DFT results

r2SCAN, for one domain at 0 K gives LaPtSb (F-43m) an absolute value of the piezoelectric charge constant d_33 along the c axis of 0.0 pC/N.